Computed values

When InSbBr6 (C2) is calculated with r2SCAN+rVV10, the CBM effective mass is 1.20 m₀.
When Rb3K2AgBr6 (C2/m) is calculated with r2SCAN+rVV10, the CBM effective mass is 0.40 m₀.
We ran r2SCAN+rVV10 on SrCuInTe3 (P2_1/m) and found that its CBM effective mass is 0.44 m₀.
When MnIn2IO8 (Cmmm) is calculated with r2SCAN meta-GGA, the CBM effective mass is 0.38 m₀.
When monoclinic SiP2O7 (P2_1/c) is calculated with r2SCAN meta-GGA, the CBM effective mass is 0.53 m₀.
When CaAgRhF6 (P4_2nm) is calculated with r2SCAN meta-GGA, the CBM effective mass is 7.00 m₀.
When C14H12BNO8 (P-1) is calculated with r2SCAN+rVV10, the CBM effective mass is 7.10 m₀.
When C10H12N2O2 (P-1) is calculated with r2SCAN+rVV10, the CBM effective mass is 6.60 m₀.
We ran r2SCAN meta-GGA on In6TeO12 (R-3) and found that its CBM effective mass is 0.22 m₀.
When C8H14O10S2 (P2_1) is calculated with r2SCAN+rVV10, the CBM effective mass is 5.00 m₀.
We ran r2SCAN meta-GGA on K2NaPaO4 (P2/m) and found that its CBM effective mass is 6.50 m₀.
When Ba2YbNbO6 (Fm-3m) is calculated with r2SCAN meta-GGA, the CBM effective mass is 14.00 m₀.